Calculated properties

Q: What does DFT (PBEsol) give for Sm3S4 (space group I-43d, No. 220) (lattice fixed to that of La3S4)?
A: The magnetic moment is 2.3 μB/atom.

Q: What does r2SCAN meta-GGA give for PuOF (plutonium oxyfluoride) (space group P4/nmm, No. 129)?
A: The magnetic moment is 1.7 μB/atom.

Q: What does SCAN give for SrRuTeO6 (space group P312, No. 149) ((0001) plane strained biaxially by -2.25%, remaining dimensions unchanged)?
A: The magnetic moment is 0.2 μB/atom.

Q: What does DFT-LDA give for MnGa4 (space group Im-3m, No. 229) (ε_biax = -1% in the (110) plane) (remark: not the ground state)?
A: The magnetic moment is 0.0 μB/atom.

Task: estimate the DFT (PBEsol) result for MoMn2Al5 (space group I4/mmm, No. 139).
Answer: magnetic moment 0.5 μB/atom

Task: estimate the r2SCAN+SOC result for fcc Fe (space group Fm-3m) (-0.5% uniaxial strain along [110]).
Answer: magnetic moment 2.8 μB/atom
As measured, Fe (fcc, Fm-3m) has a saturation moment per atom of 2.5 μB (film, metastable fcc, epitaxial, high-spin, lattice constant 3.65 A).

Task: estimate the DFT (PBEsol) result for Ca3RuO6 (space group C2/m) (on the lattice of Ba3RuO6).
Answer: magnetic moment 0.2 μB/atom

Q: What does AM05 give for Li2MnSiSe4 (space group I-42m, No. 121) (ε_biax = +1.5% in the (001) plane)?
A: The magnetic moment is 0.6 μB/atom.